Simulation summary

CaCoCrVSe6 (space group #1); DFT (r2SCAN); density 5.30 g/cm³; energy above competing phases 74 meV/atom; cohesive energy 3.97 eV/atom; states at Fermi level 0.11 per eV per atom
ScZrTa4C4 (space group #166); DFT (r2SCAN); density 11.22 g/cm³; energy above competing phases -2 meV/atom; cohesive energy 7.99 eV/atom; states at Fermi level 0.25 per eV per atom
CdIn2GeAs4 (space group #82); r2SCAN+rVV10; density 5.59 g/cm³; energy above competing phases 20 meV/atom; cohesive energy 3.09 eV/atom; states at Fermi level 0.00 per eV per atom
Cu3MnCr4O12 (space group Im-3); DFT (r2SCAN); density 5.76 g/cm³; energy above competing phases 105 meV/atom; cohesive energy 4.84 eV/atom; states at Fermi level 0.54 per eV per atom
La2MoO6 (space group I-42m); DFT (r2SCAN); density 5.23 g/cm³; energy above competing phases 84 meV/atom; cohesive energy 6.49 eV/atom
Nb4O5 (space group Cmmm); DFT (r2SCAN); density 6.76 g/cm³; energy above competing phases 32 meV/atom; cohesive energy 6.83 eV/atom; states at Fermi level 0.24 per eV per atom
Ta4Si (space group #11); DFT (r2SCAN); density 14.66 g/cm³; energy above competing phases 13 meV/atom; cohesive energy 7.67 eV/atom; states at Fermi level 0.55 per eV per atom
CaF2 (space group #224); DFT (r2SCAN); density 2.14 g/cm³; cohesive energy 5.15 eV/atom; vs experiment: CaF2 (CaF2 type, Fm-3m): density 3.18 g/cm³; CaF2 (Fm-3m): cohesive energy 1548 kJ/mol, or 5.348 eV per atom